[LAK] monoclinic Ta2MoCN2 (space group Pm): density of states within about 0.4 eV of the Fermi level = 0.174 states/eV per atom